Calculated properties

With r2SCAN, we obtain for Gd4TiO4Se4 (C2/m, monoclinic) an electric field gradient Vzz at Ti of -12.4 ×10²¹ V/m², an asymmetry parameter η of the Ti EFG tensor of 0.09, a magnitude of CQ(Ti) of 74.3 MHz and a max. NQR freq. (Ti) of 15.9 MHz.
Calculations on La5Ni2Al3 (Cmcm, orthorhombic) with r2SCAN yield a Ni–Al nearest-neighbor distance of 2.45 Å, a La–Ni nearest-neighbor distance of 2.74 Å and a La–Al nearest-neighbor distance of 3.23 Å.